Calculated properties

| crystal | symmetry | system | measured | theory | result |
|---|---|---|---|---|---|
| Mg2Ta2O7 | C2/m | uniaxial strain ∥ [100]: -0.5% | - | DFT (r2SCAN) | absorption edge at α = 10 μm⁻¹ 5.072 eV; reflectance at 589 nm 10.19 %; index of refraction n for 589 nm light 1.938; optical constant k at λ = 589 nm 0.000; index of refraction n for 193 nm light 2.251; optical constant k at λ = 193 nm 0.537 |
| BiVO4 (bismuth vanadate) | Cmcm | - | BiVO4 (phase not stated): refractive index 2.45 (single crystal, at 670 nm, mean refractive index) | optPBE-vdW | absorption edge at α = 10 μm⁻¹ 2.698 eV; reflectance at 589 nm 20.41 %; index of refraction n for 589 nm light 2.648; optical constant k at λ = 589 nm 0.003; index of refraction n for 193 nm light 1.827; optical constant k at λ = 193 nm 2.020 |
| Sr2HfPtO6 | Fm-3m | at 10 GPa | - | hybrid DFT (HSE06) | absorption edge at α = 10 μm⁻¹ 5.415 eV; reflectance at 589 nm 12.52 %; index of refraction n for 589 nm light 2.095; optical constant k at λ = 589 nm 0.000 |
| NaYSSe | R3m | +4.5% shear strain between [0001] and [1-100] | - | DD-r2SCANH | absorption edge at α = 10 μm⁻¹ 4.394 eV; reflectance at 589 nm 15.26 %; index of refraction n for 589 nm light 2.282; optical constant k at λ = 589 nm 0.000; index of refraction n for 193 nm light 2.627; optical constant k at λ = 193 nm 0.924 |